First-principles data

- Al3Hf (I4/mmm), antisite disorder, D022 structure, long-range order parameter 0.00, where 1 is ordered and 0 random, atoms at rest, averaged over directions: PBEsol + Kubo-Greenwood (remark: not checked against measurements; a cell changed shape, which a film might not allow) residual resistivity ρ0 117 μΩ·cm